Calculated properties

Within r2SCAN+rVV10, the etch step (*Si)SiHCl2 → *SiH + SiCl2(g) (SiCl2 leaving) on H-covered Si(111) with one adatom bound to each topmost Si (1.15 nm² surface cell) (remark: its k-points omit Γ, so the gap may be too wide) is found to have an energy of the highest occupied state of the initial slab, referenced to vacuum of -5.31 eV, a vacuum-aligned LUMO level of the starting slab of -3.88 eV and a slab HOMO energy vs. vacuum after reaction, with any gas-phase product removed of -5.05 eV.
Within r2SCAN+rVV10, the reaction O-AlCl2* + OH → O-AlCl(OH)* + Cl (ligand's substitution by a radical; following O-H* + AlCl3 → O-AlCl2* + HCl; the grafted Al is bonded to one O and one OH of the surface) on α-cristobalite SiO2(101) with 4.9 single silanols per nm² (1.63 nm² cell) is found to have an energy of the slab's highest occupied state with respect to vacuum prior to reaction of -8.35 eV, an E_LUMO − E_vac of the slab before reaction of -1.95 eV and an outward dipole change Δμ per cell (TS − initial surface) of 0.38 e Å.
A full inhibitor layer of octylphosphonic acid (bound by OctPO3H2 + NH2* → PC8H18O3* + NH3) on a-Si3N4 with 4.3 NH2/nm² and 4.3 NH/nm² (in-plane cell area 1.16 nm², areal density of 4.3 molecules/nm²) was studied in r2SCAN+rVV10 (remark: one patch of a glass that a learned potential made; the slab has a lower form), where its highest occupied level of the slab relative to vacuum equals -6.05 eV and its slab CBM vs. vacuum equals -1.99 eV.